Calculated properties

Crystal, Symmetry, Functional, Result
Sc2Se2S, No. 12, r²SCAN, mean Bader effective charge QB of Sc 1.83 e; mean Bader effective charge QB of Se -1.23 e; mean Bader effective charge QB of S -1.18 e
ordered GeSe0.5S0.5, No. 26, r²SCAN+rVV10 shifted to the HSE06 gap, na(589 nm) 4.11; b-axis refractive index at 589 nm 4.22; refractive index along the c axis at 589 nm 4.46